DFT results

When aluminum-site zirconium in ordered In0.5Al0.5P (space group P-4m2, #115) is calculated with r2SCAN with HSE06 band edges + a polaron self-interaction correction (remark: this method missed its lab check on levels), the zero-phonon line (ZPL) for hole capture at q = 0 is 1.45 eV, the Franck–Condon relaxation energy on hole trapping by the 0 charge state is 0.13 eV and the photoluminescence linewidth at 300 K for recombination of a valence-band hole with the defect in charge state 0 is 0.19 eV.